* monoclinic AgBi₆S₉ (C2/m): r2SCAN+rVV10 magnetic moment 0.00 μ_B/atom
* orthorhombic Bi₄Co₃TcO₁₂ (Pmm2): r2SCAN (remark: the magnetic order is undecided) magnetic moment 0.20 μ_B/atom